Computed values

We ran r2SCAN+rVV10 on the reaction SbH3(g) → SbH2* + H* (dissociative adsorption) at the two atoms of the upper terrace's last dimer (bare Si and bare Si) on clean vicinal Si(001)-2×1 with rebonded SB steps (4.73 nm² slab cell) (remark: the steps were kept buckled, though a level form with spins is lower in some methods) and found that its ZPE(product) − ZPE(separated reactants) is 0.08 eV.